* SrMg2As2(11-20) surface (#164), 13.2 Å film: r2SCAN theoretical minimum direct band gap 1.757 eV
* IrAsTe(001) surface (#198), 6.2 Å film: BLYP theoretical minimum direct band gap 0.473 eV
* YInSe3(11-20) surface (#161), 14.1 Å film: HSE06 theoretical minimum direct band gap 1.707 eV
* lanthanum pyrosilicate(110) surface (#12), 11.4 Å film: r2SCAN theoretical minimum direct band gap 4.602 eV
* Ca2MoO5(100) surface (#5), 12.9 Å film: r2SCAN theoretical minimum direct band gap 2.890 eV
* BiTe2 (#12), atomically thin sheet, 3 layers: TM theoretical minimum direct band gap 0.627 eV
* In2AlAs3 (#186): LDA (remark: doubtful: the gap is so narrow that the bands may be crossed or inverted) theoretical minimum direct band gap 0.026 eV
* ZnSi2O5(001) surface (#63), 14.6 Å film: r2SCAN theoretical minimum direct band gap 3.853 eV